Simulation summary

Calculations on the reaction Hf-O + H2O → Hf-OH + H-O of one molecule with one Hf-O bond in HfO<sub>2</sub> in the amorphous state (one site selected for a low-lying transition state and product, d(Hf–O) = 1.92 Å, ∠Hf–O–Hf = 113°, attacked Hf with 7 O neighbors, leaving O with 2 Hf) with rev-vdW-DF2 on r2SCAN+rVV10 geometries (remark: barely checked against measurements; a learned potential made the glass; other bonds change too; probably about 0.2 eV too low, to judge by coupled cluster on molecules; the search is unsure in glasses with a metal; the attacked bond doesn't fully break) yield a transition-state energy (relative to the free gas and the empty glass) of -0.88 eV and an activation barrier (from the molecule's lowest state beside the bond) of 0.21 eV.
Calculations on the gas-phase ligand exchange NiCp2 + Al(CH3)3 → Ni(CH3)Cp + Al(CH3)2Cp with ωB97M-V//ωB97X-D3(BJ) (remark: not checked against measurements) yield a reaction enthalpy at 298 K of 108.6 kJ/mol, a Gibbs energy of reaction at 100 °C and 1 bar of 93.6 kJ/mol, a Gibbs energy of reaction at 200 °C and 1 bar of 89.8 kJ/mol, a Gibbs energy of reaction at 300 °C and 1 bar of 86.0 kJ/mol and a Gibbs energy of reaction at 400 °C and 1 bar of 82.2 kJ/mol.
Calculations on a H-on-C substitution in 4H-SiC (polytype 4H, site C(k), defect charge +1, H off-site after relaxation, free-carrier scattering excluded, 1E20 defects/cm3) with PBEsol (partly with r2SCAN force constants) + T-matrix and Boltzmann transport (remark: the same calculation in r2SCAN missed its lab check on dopants that give free carriers; from a small supercell, whose images affect the defect strongly; rough, as an atom is too loosely held to be harmonic) yield a mean phonon-defect scattering rate from the mass change alone (2 THz) of 0.012 ns⁻¹, a mean phonon-defect scattering rate from the mass change alone (3 THz) of 0.059 ns⁻¹, a mean phonon-defect scattering rate from the mass change alone (4 THz) of 0.18 ns⁻¹, a mean phonon-defect scattering rate from the mass change alone (6 THz) of 0.92 ns⁻¹, a mean phonon-defect scattering rate from the mass change alone (8 THz) of 3.4 ns⁻¹ and a mean phonon-defect scattering rate from the mass change alone (12 THz) of 5.7 ns⁻¹.
Calculations on a C atom (bonded to 3 H and C; one of 4 alike) of intact adsorbed Si(OEt)4 on amorphous InGaZnO<sub>4</sub> surface with OH at an areal density of 6.9 nm⁻² (adsorbed at an areal density of 0.86/nm²) with r2SCAN+rVV10 (remark: one small patch, and a learned potential made the glass; the surface is metastable, as it has a lower form; partly dissociated, with a bond stretched by over 18%; a bond of the surface opens) yield a bond length C-H of 1.09 Å, a bond length C-C of 1.52 Å and a height above the adsorbate-free surface's top heavy atom of 1.7 Å.